DFT-r2SCAN predicts that Nb2Zr4C3Sb3 (C2/c) has an energy of formation of -0.77 eV per atom.
DFT-r2SCAN gives Pd9ScLa2 (P4/mmm) a mean Bader charge (La) of 1.46 e, a mean Bader charge (Sc) of 1.67 e and a mean Bader charge (Pd) of -0.51 e.
r²SCAN+U shifted to the HSE06 gap predicts that MoSrF6 (P312) has a refractive index at long wavelengths of 1.51, an electronic permittivity of 2.29, a refractive index at 589 nm of 1.53, a birefringence at long wavelengths of 0.023, a birefringence at 589 nm of 0.023 and an onset of direct absorption at 1 per μm of 5.49 eV.
DFT-r2SCAN predicts that EuCsTe3O8 (P-1) has a field gradient Vzz (Cs) of -8.19 ×10²¹ V/m², a field gradient's asymmetry (Cs) of 0.06, a quadrupole coupling size (Cs) of 0.679 MHz and a highest NQR line (Cs) of 0.145 MHz.
r²SCAN+rVV10 predicts that GaCs6As3 (P2_1/m) has a calculated band gap of 1.15 eV.
DFT-r2SCAN predicts that IrNiTi (P6_3/mmc) has a nearest neighbours (Ti–Ni) of 2.39 Å and a nearest neighbours (Ir–Ir) of 2.65 Å.
r²SCAN+rVV10 gives Ra2H2Po (I4/mmm) an electron density of states mass of 0.43 m_e, an effective density of conduction states at 300 K of 7.1e+18 per cm³, a distance to the next conduction band of 1.49 eV, a hole mass of 1.4 m_e, a hole density of states mass of 11 m_e and an effective density of valence states at 300 K of 9.1e+20 per cm³.
DFT-r2SCAN predicts that AlRbSi (P4/nmm) has a states at the Fermi level per eV per atom of its element (Al 3p) of 0.052 and a states at the Fermi level per eV per atom of its element (Si 3p) of 0.32.
r²SCAN+rVV10 gives SiAs2 (Pnma) a mean electron mass of 0.31 electron masses.
DFT-r2SCAN gives ThAl2 (Fd-3m) a wavelength (dip in reflectance) of 460 nm and a reflectance (dip in reflectance) of 63 %.
DFT-r2SCAN predicts that AlMnYS4 (Imma) has an electrons per atom (filled shells, Y 4d) of 1.8, an electrons per atom (filled shells, Mn 3d) of 5.3, a band centre from the valence band top (filled shells, Mn 3d) of -2.82 eV, an electrons per atom (filled shells, Al 3p) of 1.5, an electrons per atom (filled shells, S 3p) of 4.9 and a band centre from the valence band top (filled shells, S 3p) of -2.91 eV.
DFT-r2SCAN predicts that CuErAs2 (P4/nmm) has a nearest neighbours (Cu–As) of 2.49 Å, a nearest neighbours (As–As) of 2.73 Å and a nearest neighbours (Er–As) of 2.91 Å.